First-principles data

r2SCAN run on CeCuGa (space group Pnma, #62) finished: largest local moment = 0.88 μB, magnetic polarization J = 0.00 T, absolute spin polarisation at the Fermi level = 0.0 %, energy of the lowest non-ferromagnetic order relative to the ferromagnetic state = 0.0 meV per magnetic atom
r2SCAN run on Pb3Tc4O12 (space group P4/mmm) finished: largest local moment = 1.29 μB, magnetic polarization J = 0.00 T, absolute spin polarisation at the Fermi level = 0.0 %, energy of the lowest non-ferromagnetic order relative to the ferromagnetic state = -197 meV per magnetic atom